Computed values

O9Pb3SnTi2 (No. 65) by LDA (remark: doubtful) -> mh* (harmonic average over directions) 0.471 m₀
Y2Sc2InGa2N7 (Imm2), +1% biaxial strain in the (010) plane by PBEsol -> mh* (harmonic average over directions) 0.439 m₀, energy relative to the unstrained structure 2.781 meV/atom, average in-plane normal stress (+ tensile, − compressive) 3.666 GPa
beta-N4Si3, biaxially strained by +1.5% in the (0001) plane by PBE -> mh* (harmonic average over directions) 1.134 m₀, energy relative to the unstrained structure 7.776 meV/atom, average in-plane normal stress (+ tensile, − compressive) 7.862 GPa
CdGa2O6Si (No. 164) by PBE+D3(BJ) -> mh* (harmonic average over directions) 1.250 m₀
Al3B5N8 (No. 5) by rev-vdW-DF2 (remark: doubtful) -> mh* (harmonic average over directions) 1.480 m₀
CaZn2PAs (P3m1) by PBEsol -> mh* (harmonic average over directions) 0.183 m₀
Al2InGaO6 (P-6m2) by PBE (remark: doubtful) -> mh* (harmonic average over directions) 1.876 m₀
InGaS2 (R3m) by r2SCAN+D3(BJ)-ATM -> mh* (harmonic average over directions) 0.417 m₀
Mo2S3Te5W2 (No. 6) by optB88-vdW -> mh* (harmonic average over directions) 1.883 m₀
SiGe3O8 (C2), +1% uniaxial strain along [100] by PBEsol (remark: doubtful) -> mh* (harmonic average over directions) 2.772 m₀
Al2O6PbTi (No. 121), external pressure of 15 GPa by PBE -> mh* (harmonic average over directions) 0.759 m₀
O6PbSrZr2 (No. 123) by PBEsol (remark: doubtful) -> mh* (harmonic average over directions) 1.505 m₀
Cd2MgO6Zn3 (No. 8), biaxially strained by +3.6% in the (100) plane by r2SCAN -> mh* (harmonic average over directions) 0.608 m₀, energy relative to the unstrained structure 14.78 meV/atom, average in-plane normal stress (+ tensile, − compressive) 5.049 GPa
O6Pb2TiZr (No. 123) by PBE (remark: doubtful) -> mh* (harmonic average over directions) 0.465 m₀
Ag2NbO6V (No. 146), using the Ag2TaNbO6 cell parameters by PBE (remark: doubtful) -> mh* (harmonic average over directions) 2.656 m₀
Cu2ScGaO4 (P-3m1) by LDA (remark: doubtful) -> mh* (harmonic average over directions) 1.336 m₀
Cd4P6ICl (C2), +0.8% biaxial strain in the (010) plane by PBE -> mh* (harmonic average over directions) 0.535 m₀, energy relative to the unstrained structure 0.519 meV/atom, average in-plane normal stress (+ tensile, − compressive) 0.557 GPa
YGaAlN3 (P3m1) by r2SCAN (remark: doubtful) -> mh* (harmonic average over directions) 1.048 m₀
BiP4TaO10 (Pc) by PBE (remark: doubtful) -> mh* (harmonic average over directions) 1.816 m₀
Mo3Se2Te6W (No. 187) by WC (remark: doubtful) -> mh* (harmonic average over directions) 1.401 m₀
O4SiZr (No. 216) by SCAN (remark: doubtful) -> mh* (harmonic average over directions) 2.132 m₀
Ga3InS2Se2 (No. 156) by TPSS -> mh* (harmonic average over directions) 0.303 m₀
Ga4SSe2Te (No. 8), biaxially strained by -1.2% in the (001) plane by rev-vdW-DF2 -> mh* (harmonic average over directions) 0.283 m₀, energy relative to the unstrained structure 1.943 meV/atom, average in-plane normal stress (+ tensile, − compressive) -0.981 GPa
cubic perovskite PbSnO3 (Pm-3m) by r2SCAN (remark: doubtful) -> mh* (harmonic average over directions) 1.436 m₀
Mo2S3Se, 2D slab, ε = +2.4% along the shortest lattice translation, zero transverse strain by GLLB-SC (remark: doubtful) -> mh* (harmonic average over directions) 2.589 m₀
ClH2La (No. 191) by PBEsol (remark: doubtful) -> mh* (harmonic average over directions) 0.285 m₀
zinc-blende GaN by SCAN -> mh* (harmonic average over directions) 0.364 m₀; vs measured: GaN (wurtzite, P63mc): hole mass 0.8 m_e (approximate)
PbZrO3 (I4/m) by mBJ -> mh* (harmonic average over directions) 1.259 m₀
clinoenstatite (MgSiO3) (P21/c), +2.25% shear strain between [010] and [001] by PBE -> mh* (harmonic average over directions) 6.761 m₀, energy relative to the unstrained structure 1.260 meV/atom, shear stress 1.656 GPa
KORb (No. 129) by PBEsol (remark: doubtful) -> mh* (harmonic average over directions) 3.463 m₀
demicheleite-(Br) (BiBrS), biaxially strained by +3% in the (100) plane by PBE+D3 (remark: doubtful) -> mh* (harmonic average over directions) 0.909 m₀
Mg5STe4 (No. 160) by LAK -> mh* (harmonic average over directions) 0.564 m₀